petedunnite (CaZnSi2O6) (C2/c) | r2SCAN+U, scaled to measurement | r²SCAN+U emission energy E_em of Mn²⁺: 1.82 eV
Ge1 S1 Se1 (P2₁/c) | r2SCAN | electronic contribution to the dielectric constant from r2SCAN: 5.42
O7 Ti1 V2(110) surface (C2/c) | r2SCAN | surface energy γ: 0.3 J/m^2
WSi₂ (tungsten disilicide) (C2/m) | r2SCAN | bulk modulus K: 213 GPa [expt.: WSi2 (I4/mmm): bulk modulus = 222 GPa]
Ba1 Sc1 Si3(0001) surface (P6/mmm) | r2SCAN+rVV10 (remark: perhaps lowered by a distortion) | surface energy γ: 0.9 J/m^2
B1 Pt4 Sm1 (P6/mmm) | r2SCAN (remark: 4f moments left out) | magnetization M: 0.0 μB per atom
Cs2 F5 Lu1 (Cmcm) | r2SCAN | bulk modulus K: 30 GPa
Mg2Sc2Sn2O9 (P3c1) | HSE06 | calculated bandgap: 5.2 eV